compound & symmetry & functional & long-wavelength refractive index & electronic part of the relative permittivity (ε$_{el}$) & refractive index at 589 nm & birefringence in the long-wavelength limit & birefringence at 589 nm & energy at which direct absorption first reaches 1 per micrometre [eV] \\
\hline
Nd2CuScS5 & Cmc21 & r2SCAN shifted to the HSE06 gap & 2.90 & 8.41 & 2.90 & 0.064 & 0.279 & 1.45 \\